First-principles data

ZnAl2SeTe3 in P1, no. 1 | TASK | calculated maximum gap around the Fermi energy: 2.879 eV | calculated electronic gap between occupied and empty levels: 2.879 eV
MnCoPt2Ni2 intermetallic in P2/m, no. 10, (001) surface plane, 12.7 Å thick layer | BEEF-vdW | net magnetic moment μ: 1.25 Bohr magnetons per atom
Pd2AuSnSb (palladium gold tin antimonide) in P3m1, no. 156, neutral antimony monovacancy (V_Sb), calculated in a cell of 30 atoms | BEEF-vdW | average DOS within approximately ±0.4 eV of the Fermi level: 0.375 states/eV per atom
chalcopyrite-type ZnSiP2, substitutional rhodium impurity at the silicon site (Rh_Si), doped with 25% rhodium | PBEsol | calculated electronic gap between occupied and empty levels: 0.000 eV
Sc3Ga4AlAs8 in Pm | r2SCAN | formation enthalpy: -0.65 eV/atom
CdHgZnSe3 (cadmium mercury zinc selenide) in Cm, no. 8, (010) surface plane, 6.3 Å thick layer | optB86b-vdW (remark: doubtful: it includes the strain energy of another functional's geometry) | surface energy: 0.42 J m-2
Fe5PtPd3Ni in P4mm, (110) surface, 3.7 Å film | HSE03 | vacuum work function: 4.53 eV
Ta2Nb6AsP7 in Pm, no. 6, neutral interstitial niobium (Nb_i), 32-atom cell, μi = μi(pure element) | HSE06 (remark: doubtful: it includes the strain energy of another functional's geometry) | formation energy: 5.79 eV
W2TiMoSe8 (tungsten titanium molybdenum selenide) in Pmm2, no. 25, neutral interstitial selenium (Se_i), 24-atom cell, μi = μi(pure element) | r2SCAN (remark: doubtful: it includes the strain energy of another functional's geometry) | formation energy: 3.00 eV
Ni6In2SnSb (nickel indium tin antimonide) in P2, no. 3, substitutional lead impurity at the indium site (Pb_In) (site 2 of 2), 1 in every 6 substituted | r2SCAN+rVV10+SOC | average DOS within approximately ±0.4 eV of the Fermi level: 0.578 states/eV per atom
SnS2 (tin sulfide) in Pa-3, no. 205 | LDA | atomic volume: 20.9 Å3/atom
Sc2BiS (scandium bismuth sulfide) in R-3m, no. 166 | r2SCAN | lattice parameter a: 3.903 angstrom | c-axis lattice parameter: 19.97 angstrom
LiSbO3 in R-3c, (11-20) surface, 7.8 Å film | HSE06 | electron affinity (EA): 5.71 eV
Zr2PdSi2 (zirconium palladium silicide) in Immm, no. 71, (100) surface plane, 3.8 Å thick layer | SG4 | average DOS within approximately ±0.2 eV of the Fermi level: 0.962 states/eV per atom
Ge3BiGaTe6 in Cm, no. 8, neutral germanium monovacancy (V_Ge) (site 2 of 3), calculated in a cell of 33 atoms | HSE06 | average DOS within approximately ±0.4 eV of the Fermi level: 0.257 states/eV per atom
Zr2NbRh intermetallic in P4/mmm, no. 123, (110) surface plane, 9.3 Å thick layer | HSE06 | average DOS within approximately ±0.2 eV of the Fermi level: 0.710 states/eV per atom
Co2GaAl in Fm-3m, (110) surface, 10.0 Å film | PBEsol | vacuum work function: 4.95 eV
Ba2PtAl intermetallic in R3m, no. 160, (11-20) surface plane, 4.4 Å thick layer | PBEsol (remark: doubtful) | average DOS within approximately ±0.2 eV of the Fermi level: 0.612 states/eV per atom
Sc3PdPt2Sn3 intermetallic in P-62m, no. 189 | HSE06 (remark: doubtful: it includes the strain energy of another functional's geometry) | formation enthalpy: -1.12 eV/atom
Ba2SrSeO6 in Fm-3m, no. 225 | DD-RSH-CAM | calculated maximum gap around the Fermi energy: 6.332 eV | calculated electronic gap between occupied and empty levels: 6.332 eV
TaCoNiAl intermetallic in F-43m, no. 216 | EAM (force field) | bulk elastic modulus: 132 GPa
Ca2LaAg2Al7 intermetallic in R-3m, no. 166 | PET-OMAD-S (machine-learned potential) | Voigt–Reuss–Hill shear modulus: 34.86 GPa | modulus of elasticity (Hill average): 88.82 GPa | elastic tensor component C11: 111.3 GPa | elastic tensor component C12: 43.93 GPa | elastic tensor component C13: 38.69 GPa | elastic tensor component C33: 124.5 GPa
HfVF6 in Fm-3m | PBEsol0 | calculated maximum gap around the Fermi energy: 4.666 eV | calculated electronic gap between occupied and empty levels: 4.666 eV | largest local magnetic moment (spin contribution): 2.446 μ_B
Zn6S5Se in Cm, no. 8, neutral hydrogen at an interstitial site (H_i), calculated in a cell of 36 atoms | r2SCAN | total spin moment per cell: 1 μ_B | largest local magnetic moment (spin contribution): 0.161 μ_B